* ScAl (R-3m), Al-site Cd (Cd_Al), under +4.5% of biaxial strain in the (111) plane, 1 in 16: DFT-PBEsol density of states within about 0.4 eV of the Fermi energy 0.602 states/eV per atom
* M'-type YTaO4, neutral antisite Y on the Ta sublattice (Y_Ta), 24-atom cell, from the pure elements: SevenNet-0 (machine-learned potential) energy of formation 4.10 eV
* rock salt HfN, (001) surface, 11.2 Å film: DFT-PBE work function 2.15 eV [lab value: HfN (Fm-3m): work function 3.7 eV]
* SrRuO3 (Cmcm): DFT (LDA) lattice constant a 3.187 Å, b-axis lattice constant 9.882 Å, c 7.342 Å